DFT results

According to r2SCAN+U, pyrochlore Dy2V2O7 has a NN V–O separation of 1.94 angstrom and a NN Dy–O separation of 2.16 angstrom.
At the r2SCAN+rVV10 level, orthorhombic BaAu2SiTe4 (I222) shows a NN Si–Te separation of 2.53 angstrom, a NN Au–Te separation of 2.62 angstrom and a NN Ba–Te separation of 3.59 angstrom.
At the r2SCAN+rVV10 level, rhombohedral CsGdS2 (R-3m) shows a NN Gd–S separation of 2.79 angstrom and a NN Cs–S separation of 3.47 angstrom.
According to DFT (r2SCAN), monoclinic MoMn2P12 (C2/c) has a NN Mn–P separation of 2.18 angstrom, a nearest-neighbour P–P distance of 2.19 angstrom and a NN Mo–P separation of 2.48 angstrom.
According to DFT (r2SCAN), RbNd2CuS4 (Cmcm) has a NN Cu–S separation of 2.34 angstrom, a NN Nd–S separation of 2.78 angstrom and a NN Rb–S separation of 3.28 angstrom.
At the DFT (r2SCAN) level, Cu2GaAlSe4 (I-4) shows a NN Al–Se separation of 2.41 angstrom, a NN Cu–Se separation of 2.41 angstrom and a NN Ga–Se separation of 2.43 angstrom.
At the r2SCAN+U level, rhombohedral ZnNi3O7 (R-3) shows a NN Ni–O separation of 1.83 angstrom and a NN Zn–O separation of 1.93 angstrom.
At the DFT (r2SCAN) level, cubic TiSiO4 (F-43m) shows a NN Si–O separation of 1.62 angstrom and a NN Ti–O separation of 1.80 angstrom.
At the DFT (r2SCAN) level, tetragonal CaBe2N2 (I4/mcm) shows a NN Be–N separation of 1.60 angstrom and a NN Ca–N separation of 2.67 angstrom.
At the DFT (r2SCAN) level, cubic USi3 (Pm-3m) shows a NN U–Si separation of 2.85 angstrom.
At the r2SCAN+U level, MnSO4·H2O (C2/c) shows a NN H–O separation of 0.99 angstrom, a NN S–O separation of 1.47 angstrom and a NN Mn–O separation of 2.13 angstrom.
According to DFT (r2SCAN), L12 VPt3 has a NN V–Pt separation of 2.76 angstrom.
At the DFT (r2SCAN) level, Na2CeS3 (C2/m) shows a NN Ce–S separation of 2.73 angstrom and a NN Na–S separation of 2.82 angstrom.
At the r2SCAN+rVV10 level, rhombohedral As2Se3 (R-3m) shows a NN As–Se separation of 2.62 angstrom.
According to DFT (r2SCAN), tetragonal ordered Mg0.75Cd0.125Zn0.125O (P4/mmm) has a NN Mg–O separation of 2.01 angstrom, a NN Cd–O separation of 2.16 angstrom and a NN Zn–O separation of 2.16 angstrom.
According to DFT (r2SCAN), Sc2In (P63/mmc) has a NN Sc–In separation of 2.91 angstrom and a nearest-neighbour Sc–Sc distance of 3.15 angstrom.
At the DFT (r2SCAN) level, tetragonal AgMgInF6 (P42nm) shows a NN Mg–F separation of 1.99 angstrom, a NN In–F separation of 2.08 angstrom and a NN Ag–F separation of 2.34 angstrom.
At the DFT (r2SCAN) level, orthorhombic YPS (Pnma) shows a nearest-neighbour P–P distance of 2.24 angstrom and a NN Y–S separation of 2.74 angstrom.
At the r2SCAN+U level, orthorhombic RbV(HPO3)2 (Cmc21) shows a NN H–P separation of 1.39 angstrom, a NN P–O separation of 1.52 angstrom, a NN V–O separation of 2.00 angstrom and a NN Rb–O separation of 3.02 angstrom.
At the r2SCAN+rVV10 level, Lu(OH)2Cl (P21/m) shows a NN O–H separation of 0.97 angstrom, a NN Lu–O separation of 2.28 angstrom and a NN H–Cl separation of 2.45 angstrom.
According to DFT (r2SCAN), Ba2ScGaO5 (Imma) has a NN Ga–O separation of 1.82 angstrom, a NN Sc–O separation of 2.12 angstrom and a NN Ba–O separation of 2.65 angstrom.
At the DFT (r2SCAN) level, monoclinic CdZn2O3 (Cc) shows a NN Zn–O separation of 1.96 angstrom and a NN Cd–O separation of 2.19 angstrom.
According to r2SCAN+rVV10, monoclinic Ba2SnTe2S2 (P21/m) has a NN Sn–S separation of 2.42 angstrom, a NN Sn–Te separation of 2.71 angstrom and a NN Ba–S separation of 3.20 angstrom.
At the r2SCAN+rVV10 level, monoclinic Cs2SnI4Br2 (C2/m) shows a NN Sn–Br separation of 2.65 angstrom, a NN Sn–I separation of 2.86 angstrom and a NN Cs–Br separation of 3.87 angstrom.